PdLaSb2 (No. 129), (100) surface plane, 4.5 Å film by DFT-PBEsol => ⟨dNN⟩ 2.760 Å, extent of the slab's atomic coordinates along the surface normal 3.348 Å, shortest interatomic distance d_min 2.629 Å
Cu2Ca3O4Br2 (No. 139), freestanding sheet, 2 layers by r2SCAN+D3(BJ)-ATM => vacuum work function 5.74 eV
AuRh2La2 (No. 65) by DFT-PBEsol (remark: without LO-TO splitting) => top zone-centre optical mode 148 1/cm
Zn2Ni3Mn (No. 164), (10-10) surface plane, 10.4 Å film by HSE12 => magnetic moment per atom 0.99 Bohr magnetons per atom
beta-silver aluminium oxide, phosphorus replacing oxygen (3-fold site), 1 in 16 by DFT-r2SCAN => M_tot per cell 1 μ_B, maximum site-projected spin moment 0.255 μ_B
LiTlSe2 (I-42d) by sX-LDA => calculated largest spacing between adjacent energy levels near the Fermi level 1.340 eV, calculated electronic gap between occupied and empty levels 1.340 eV
Rb2MnF5 (P4/mmm), neutral H interstitial, 32-atom cell by RS-DDH (remark: doubtful) => calculated largest spacing between adjacent energy levels near the Fermi level 1.802 eV
In2Ca2Sr2N (No. 141), (110) surface plane, 3.6 Å film by r2SCAN+D3(BJ)-ATM (remark: doubtful: it includes the strain energy of another functional's geometry) => surface energy per unit area 0.71 J m-2
2H-WTe2 (P63/mmc), sheet, 1 layer by DFT-HSE06 => calculated direct band gap 1.463 eV
AgCuRu6Ti8 (No. 42) by PET-OMat-S (machine-learned potential) => atomic volume 14.9 A^3/atom
TaRhP (Pnma), S substituting for P, 1 in 8 by DFT-HSE06 => energy of substitution 1.56 eV
AlScGe (No. 63), (100) surface plane, 9.8 Å film by DFT (LDA) => electronic density of states near the Fermi level (within about 0.2 eV) 0.510 states/eV per atom
HfTi3Ru2 (Amm2) by DFT-r2SCAN => formation enthalpy -0.54 eV atom⁻¹
Zn3MgSeTe3 (No. 8) by HISS => calculated direct band gap 2.240 eV, hole effective mass (harmonic mean over directions) 0.324 m_0
Co3WTi4 (No. 123), (110) surface plane, 10.7 Å film by BEEF-vdW => electronic density of states near the Fermi level (within about 0.2 eV) 0.981 states/eV per atom
Sn2TaS2Se4 (No. 156), chlorine replacing sulfur (next to 3 Ta), 1 in 8 by mBEEF (remark: doubtful: the average over energy may be far from the value at the Fermi level itself, and can even change the other way) => electronic density of states near the Fermi level (within about 0.4 eV) 0.199 states/eV per atom
AgCuLa2Ba2O8 (No. 38) by SevenNet-l3i5 (machine-learned potential) => frequency of the highest optical mode at Γ in the computed cell 583.1 1/cm, mixing enthalpy with respect to I4mm BaLaCuO4 and I4mm BaLaAgO4 -14.64 meV/atom
AgCoZr4 (No. 124), (101) surface plane, 6.2 Å film by r2SCAN+rVV10 => surface energy per unit area 1.88 J m-2
RbAuSeS2 (C2/c) by r2SCAN+D4 => me* 0.57 m_0
RuNb2 (No. 164), neutral niobium vacancy (next to 3 Nb and 5 Ru), 54-atom cell by DFT-HSE06 => electronic density of states near the Fermi level (within about 0.4 eV) 0.440 states/eV per atom
Pt4Ni2Fe3 (No. 44) by DFT-PBEsol => atomic volume 13.0 A^3/atom
WMo5N6 (R32), neutral Mo vacancy (site 3 of 3), 48-atom cell by HISS => electronic density of states near the Fermi level (within about 0.4 eV) 0.399 states/eV per atom
La4Bi2AsN2 (C2/m) by DFT-r2SCAN (remark: doubtful) => electronic density of states near the Fermi level (within about 0.2 eV) 0.265 states/eV per atom
Al6BAs7 (No. 160), zinc replacing aluminum (site 2 of 6), 1 in 24 by DFT-PBEsol => calculated electronic gap between occupied and empty levels 0.000 eV